First-principles data

BaSrSmAgO5 (space group Pmc21) | r2SCAN | V/N: 15.3 Å^3/atom
Cr5Ge3 (space group Cc, no. 9) | r2SCAN | total magnetic moment per atom: 0.00 μB per atom